With r2SCAN, we obtain for an O atom (bonded to 1 Ga and 3 Zn; 3.49 Å from the defect) at interstitial H (charge +1; as a hydroxyl; nearest metals Zn at 2.4 Å, Zn at 2.5 Å, Zn at 2.6 Å, Zn at 3.2 Å and Zn at 3.2 Å) in amorphous Ga-Zn oxide (Ga:Zn = 1:2) (remark: not checked against measurements; a learned potential made the glass; without the cell's charged background, about 0.2 eV higher per unit of positive charge; with the core hole its sign may differ) an initial-state O 1s core-level shift (CLS) from the mean O binding energy in the defect-free film of 0.85 eV and a change in the atom's initial-state O 1s binding energy on introducing the defect of 0.41 eV.